Calculations on the (110) surface of MgYPd2 (P4/mmm) (9.5 Å film) with TASK yield a work function Φ of 3.19 eV. Calculations on a neutral vacant O site (Va_O) (next to 1 Ag, 1 Ni and 2 Pt) in orthorhombic PtNiAgO4 (Imma, orthorhombic) (28-atom supercell, elemental reference states) with HSE06 (remark: doubtful: it includes the strain energy of another functional's geometry) yield a formation energy of 1.83 eV. With HSE06, we obtain for a (11-20)-oriented surface of trigonal MnNaCs2H6 (P-3m1, trigonal) (film 9.3 angstroms in thickness) an ionisation energy of 3.04 eV. Calculations on a (10-10)-oriented surface of trigonal AlCo2Si2 (P-3m1, trigonal) (film 6.7 angstroms in thickness) with PBEsol yield an E_surf of 2.54 J m⁻². With LDA, we obtain for a (0001) film of Ir4Co (about 11 Å thick ({111} on the underlying cubic axes), with Pt for the outermost Ir) a net magnetic moment μ of 0.24 μ_B/atom. Calculations on a (0001)-oriented surface of trigonal PdRh2Mg6 (P-3m1, trigonal) (film 16.9 angstroms in thickness) with LDA yield a work function Φ of 3.34 eV. With r2SCAN, we obtain for Sb substituting for Ta in LaTa4O12 (Im-3m) (1 in 8) an electronic density of states near the Fermi level (within about 0.4 eV) of 0.373 states/eV per atom. With PET-OMAD-S (machine-learned potential), we obtain for a neutral vacant Cu site (Va_Cu) (next to 3 Ag and 9 Cu) in trigonal Cu4Ag5 (P-3m1, trigonal) (supercell size: 36 atoms, chemical potential limit: Cu-rich) a formation energy of 1.03 eV. Calculations on substitutional Ga on the In site (Ga_In) in hexagonal In3RhMg3 (P6_3/mmc, hexagonal) (1 of 12 replaced) with PET-MAD-S 1.6 (machine-learned potential) yield an energy of substitution of 0.16 eV. With PBEsol, we obtain for a (100)-oriented surface of tetragonal AgAuMn (I4mm, tetragonal) (film 8.3 angstroms in thickness) a work function Φ of 4.29 eV. Calculations on a (11-20) film of HfN (about 8 Å thick) with HSE12 yield a work function Φ of 3.70 eV. With HSE06, we obtain for S substituting for C (next to 2 Ge and 2 Si) in Ge3Si7C2 (Cm) (1 in 6) an electronic density of states near the Fermi level (within about 0.4 eV) of 0.095 states/eV per atom. With optB88-vdW, we obtain for substitutional Pb on the Ga site (Pb_Ga) in cubic Ga2Ru3La5 (I2_13, cubic) (1 of 8 replaced) (remark: doubtful: it includes the strain energy of another functional's geometry) an energy of substitution of 0.65 eV. With HISS, we obtain for a (010)-oriented surface of monoclinic GdO2 (C2/m, monoclinic) (film 3.9 angstroms in thickness) a net magnetic moment μ of 2.33 μ_B/atom. Calculations on Te substituting for Hg in Cu2HgSiS4 (Pmn21) (1 in 4) with r2SCAN yield a computed E_gap (HOMO-LUMO) of 0.109 eV. With vdW-DF3-opt1, we obtain for a (10-10) film of Ni6Zn2Ge (about 12 Å thick (on the ordered crystal's own axes), with Au for the outermost Ni) an electronic density of states near the Fermi level (within about 0.2 eV) of 0.660 states/eV per atom. Calculations on a neutral Sc-on-In antisite defect (Sc_In) (site 3 of 3) in orthorhombic In5Sc3 (Cmmm, orthorhombic) (32-atom supercell) with SCAN+rVV10 yield an electronic density of states near the Fermi level (within about 0.4 eV) of 0.636 states/eV per atom. Calculations on a thin (110)-oriented layer of MnTlCs2Cl6 (around 8 Å in thickness, indices relative to the ordered structure's axes, outermost Cl exchanged for Br) with HSE06 (remark: doubtful) yield a computed band gap of 0.59 eV. With PBEsol, we obtain for monoclinic LaAcCs2S4 (P2/m, monoclinic) a computed maximum bandgap in the neighbourhood of the Fermi energy of 2.413 eV and a computed E_gap (HOMO-LUMO) of 2.413 eV. With HSE06, we obtain for a (010)-oriented surface of orthorhombic WYN3 (Ama2, orthorhombic) (film 21.7 angstroms in thickness) an electron affinity χ of 3.01 eV. Calculations on NaLiReI6 (P312) with r2SCAN+rVV10 (remark: not the ground state; doubtful) yield a me* of 1.16 m0. Calculations on the (100) surface of TaWN (P4/nmm) (7.7 Å film) with rev-vdW-DF2 yield a work function Φ of 4.20 eV. Calculations on a (100)-oriented surface of tetragonal Ag3Au4Pd (I4/mmm, tetragonal) (film 8.1 angstroms in thickness) with vdW-DF-cx yield a computed band gap of 0.00 eV. With PET-MAD-S 1.6 (machine-learned potential), we obtain for tetragonal Ru4TaTi3 (P4/mmm, tetragonal) a mean atomic volume of 14.9 Å³ per atom. With r2SCAN, we obtain for triclinic ordered Zr0.5Ti0.5Te3 (P-1, triclinic) (remark: doubtful: it includes the strain energy of another functional's geometry) an E_form of -0.68 eV per atom. With RS-DDH, we obtain for MnAlF5 (Cmcm) a computed maximum bandgap in the neighbourhood of the Fermi energy of 8.660 eV, a computed E_gap (HOMO-LUMO) of 8.660 eV and a largest on-site spin moment of 4.681 μB. Experiment gives MnAlF5 (phase not stated) an ordered moment of 4.05 μB (for Mn, 1.2 K). Calculations on monoclinic InZnIr4Sc8 (C2/m, monoclinic) with PBEsol yield a mean atomic volume of 19.0 Å³ per atom. Calculations on a neutral Zn-on-Zr antisite defect (Zn_Zr) (site 2 of 3) in orthorhombic Zn6Zr5Y (Immm, orthorhombic) (24-atom supercell) with r2SCAN+SOC yield an electronic density of states near the Fermi level (within about 0.4 eV) of 0.602 states/eV per atom. Calculations on substitutional Pb on the Sn site (Pb_Sn) in monoclinic Ba2Ir2BSn2 (C2/m, monoclinic) (1 of 8 replaced) with HSE06 yield an electronic density of states near the Fermi level (within about 0.4 eV) of 0.311 states/eV per atom. Calculations on substitutional As on the Se site (As_Se) (site 5 of 5) in trigonal Cd3Mg3Se5Te (P3m1, trigonal) (1 of 20 replaced) with MS0 yield a computed maximum bandgap in the neighbourhood of the Fermi energy of 1.098 eV and a computed E_gap (HOMO-LUMO) of 0.000 eV. Calculations on substitutional Ni on the Zn site (Ni_Zn) (site 1 of 3) in orthorhombic SnZn4Ag3Sr2 (C222, orthorhombic) (1 of 12 replaced) with r2SCAN yield a lattice constant a of 6.256 Å, a b of 6.303 Å, a cell parameter along the c axis of 11.11 Å, a ⟨d⟩ from the doped site to its 4 NNs of 2.590 Å and a ΔV/V (per-atom volumes) of -1.005 %. With r2SCAN, we obtain for substitutional Ni on the Fe site (Ni_Fe) in tetragonal Fe2YSiP (I4mm, tetragonal) (1 of 10 replaced) an electronic density of states near the Fermi level (within about 0.4 eV) of 0.509 states/eV per atom.